1. Nb₂Fe [I4/mcm]: hybrid DFT (HSE06) average DOS within approximately ±0.4 eV of the Fermi level 0.712 states/eV per atom
2. HfZrNbN₂ [R3m], B dopant on a N site (next to 3 Hf and 3 Zr), 7.14% B substitution: DFT (r2SCAN) average DOS within approximately ±0.4 eV of the Fermi level 0.334 states/eV per atom
3. MgPd₂As [Pnma], neutral Pd-on-Mg antisite defect, 32-site supercell: hybrid DFT (HSE06) average DOS within approximately ±0.4 eV of the Fermi level 0.284 states/eV per atom
4. SnGe₃ [Cm], In dopant on a Ge site (site 10 of 12), 1 in every 36 substituted: optB88-vdW average DOS within approximately ±0.4 eV of the Fermi level 0.118 states/eV per atom